DFT results

Formula, Space group, Case, Functional, Result
perovskite SrFeO3, -, "substitutional cobalt impurity at the iron site (CoFe), 1 out of 8", DFT (PBEsol), density of states N(E) averaged over approximately E_F ± 0.4 eV 0.257 states/eV per atom; DOS spin polarization near E_F -33.31 %; max. atomic spin moment m_s 2.716 Bohr magnetons
C14 Laves phase ScTc2, -, "neutral scandium vacancy (VSc), 36-atom supercell", r²SCAN+SOC, density of states N(E) averaged over approximately E_F ± 0.4 eV 0.839 states/eV per atom
Ti7Bi, "I4/mmm, tetragonal", "neutral titanium vacancy (VTi) (next to 4 Bi and 8 Ti), 32-atom supercell", HSE06 hybrid DFT, density of states N(E) averaged over approximately E_F ± 0.4 eV 0.828 states/eV per atom
Ti5O, "C2/c, monoclinic", -, DFT (PBEsol), density of states N(E) averaged over approximately E_F ± 0.4 eV 0.864 states/eV per atom
AlBi2Se4, "Pbam, orthorhombic", -, r2SCAN meta-GGA, density of states N(E) averaged over approximately E_F ± 0.4 eV 0.344 states/eV per atom
Mn3Fe3Ge2, "P-6m2, hexagonal", -, r2SCAN meta-GGA, density of states N(E) averaged over approximately E_F ± 0.4 eV 0.726 states/eV per atom; DOS spin polarization near E_F -33.65 %; max. atomic spin moment m_s 3.386 Bohr magnetons
Sc6O4N, C2, -, HSE06 hybrid DFT, density of states N(E) averaged over approximately E_F ± 0.4 eV 0.310 states/eV per atom; excess enthalpy over a mechanical mixture of C2/m Sc6N5 and C2/m Sc6O5 -46.23 meV per atom
IrPdCuGa, F-43m, "neutral Ga vacancy, 32-atom cell", r2SCAN meta-GGA, density of states N(E) averaged over approximately E_F ± 0.4 eV 0.605 states/eV per atom
Chevrel-phase YMo6S8, -, -, HSE12s, density of states N(E) averaged over approximately E_F ± 0.4 eV 0.316 states/eV per atom
Zr3Pd4Ge2Si2, "C2/m, monoclinic", -, DFT (PBEsol), density of states N(E) averaged over approximately E_F ± 0.4 eV 0.372 states/eV per atom
B2 CoGa, Pm-3m, "Na substituting for Ga, 1 in 16", WC, density of states N(E) averaged over approximately E_F ± 0.4 eV 0.538 states/eV per atom
V7Rh, "Im-3m, cubic", "substitutional copper impurity at the rhodium site (Cu(Rh)), 1 out of 4", DFT (PBEsol), density of states N(E) averaged over approximately E_F ± 0.4 eV 1.257 states/eV per atom
Cu2Fe2Co2Sn3Ge, "Pmm2, orthorhombic", -, r2SCAN meta-GGA, density of states N(E) averaged over approximately E_F ± 0.4 eV 0.601 states/eV per atom; DOS spin polarization near E_F -27.04 %; max. atomic spin moment m_s 2.655 Bohr magnetons
YRhAl5, "P4/mmm, tetragonal", "neutral aluminum on the yttrium site (AlY), 56-atom supercell", LDA (VWN), density of states N(E) averaged over approximately E_F ± 0.4 eV 0.300 states/eV per atom
Sr2Pd4PSb3, "P-4m2, tetragonal", "substitutional arsenic impurity at the phosphorus site (AsP), 1 out of 4", HSE06 hybrid DFT, density of states N(E) averaged over approximately E_F ± 0.4 eV 0.393 states/eV per atom
ZrI2Br, "Amm2, orthorhombic", -, rev-vdW-DF2, density of states N(E) averaged over approximately E_F ± 0.4 eV 0.603 states/eV per atom